Simulation summary

| formula | symmetry | theory | result |
|---|---|---|---|
| In3AlPSb3 | R3m | PBEsol | elastic constant C44 20.73 GPa; Poisson's ratio (Hill average) 0.294; Vickers hardness (empirical estimate) 3.551 GPa; longitudinal speed of sound in a polycrystal 3.945 km/s; transverse speed of sound in a polycrystal 2.131 km/s; elastic Debye temperature 226.0 K |
| ScPdNiGa | F-43m | PBEsol | elastic constant C44 57.20 GPa; Poisson's ratio (Hill average) 0.381; longitudinal speed of sound in a polycrystal 4.956 km/s; transverse speed of sound in a polycrystal 2.170 km/s; elastic Debye temperature 299.1 K |
| Cd5HgZn2Se8 | P3m1 | Stillinger-Weber (force field) | elastic constant C44 24.02 GPa; Poisson's ratio (Hill average) 0.284; longitudinal speed of sound in a polycrystal 3.969 km/s; transverse speed of sound in a polycrystal 2.179 km/s; elastic Debye temperature 242.9 K |
| YScAlN3 | P3m1 | PET-OMAD-S (machine-learned potential) | elastic constant C44 116.0 GPa; Poisson's ratio (Hill average) 0.250; longitudinal speed of sound in a polycrystal 8.396 km/s; transverse speed of sound in a polycrystal 4.845 km/s; elastic Debye temperature 715.7 K |
| YCoH6 | R-3m | SevenNet-l3i5 (machine-learned potential) | elastic constant C44 20.28 GPa; Poisson's ratio (Hill average) 0.356; longitudinal speed of sound in a polycrystal 5.504 km/s; transverse speed of sound in a polycrystal 2.604 km/s; elastic Debye temperature 449.4 K |
| BaMgCuAs2 | I-4m2 | PET-OMAD-S (machine-learned potential) | elastic constant C44 30.92 GPa; Poisson's ratio (Hill average) 0.265; longitudinal speed of sound in a polycrystal 4.043 km/s; transverse speed of sound in a polycrystal 2.286 km/s; elastic Debye temperature 269.5 K |
| Cu3BS4 | I-42m | MACE-MPA-0 (machine-learned potential) | elastic constant C44 41.18 GPa; Poisson's ratio (Hill average) 0.343; longitudinal speed of sound in a polycrystal 5.625 km/s; transverse speed of sound in a polycrystal 2.751 km/s; elastic Debye temperature 364.7 K |
| LiYC | F-43m | PBEsol | elastic constant C44 24.77 GPa; Poisson's ratio (Hill average) 0.304; longitudinal speed of sound in a polycrystal 6.143 km/s; transverse speed of sound in a polycrystal 3.257 km/s; elastic Debye temperature 440.5 K |
| BeAg2SiTe4 | I-42m | PBEsol | elastic constant C44 24.86 GPa; Poisson's ratio (Hill average) 0.345; longitudinal speed of sound in a polycrystal 3.643 km/s; transverse speed of sound in a polycrystal 1.772 km/s; elastic Debye temperature 196.7 K |
| Hf3CuZn2 | P4/mmm | MACE-MPA-0 (machine-learned potential) | elastic constant C44 79.28 GPa; Poisson's ratio (Hill average) 0.315; longitudinal speed of sound in a polycrystal 3.892 km/s; transverse speed of sound in a polycrystal 2.025 km/s; elastic Debye temperature 259.6 K |
| NaYIn2Br6 | R3 | SevenNet-0 (machine-learned potential) | elastic constant C44 4.96 GPa; Poisson's ratio (Hill average) 0.386; longitudinal speed of sound in a polycrystal 2.485 km/s; transverse speed of sound in a polycrystal 1.070 km/s; elastic Debye temperature 108.8 K |
| CsGeSbBr6 | P312 | PET-OMAD-S (machine-learned potential) | elastic constant C44 4.98 GPa; Poisson's ratio (Hill average) 0.343; longitudinal speed of sound in a polycrystal 2.217 km/s; transverse speed of sound in a polycrystal 1.083 km/s; elastic Debye temperature 106.0 K |
| LaGa3Al | I4mm | MACE-MPA-0 (machine-learned potential) | elastic constant C44 36.37 GPa; Poisson's ratio (Hill average) 0.341; longitudinal speed of sound in a polycrystal 3.897 km/s; transverse speed of sound in a polycrystal 1.913 km/s; elastic Debye temperature 232.9 K |
| In2SSe2 | R-3m | rVV10 | elastic constant C44 12.28 GPa; Poisson's ratio (Hill average) 0.304 |
| Hg5S4Te | I-4m2 | PBEsol | elastic constant C44 15.62 GPa; Poisson's ratio (Hill average) 0.391; longitudinal speed of sound in a polycrystal 3.074 km/s; transverse speed of sound in a polycrystal 1.300 km/s; elastic Debye temperature 145.8 K |
| YAgNiGe2 | I-4m2 | PET-OMat-S (machine-learned potential) | elastic constant C44 47.92 GPa; Poisson's ratio (Hill average) 0.324; longitudinal speed of sound in a polycrystal 4.609 km/s; transverse speed of sound in a polycrystal 2.353 km/s; elastic Debye temperature 299.5 K |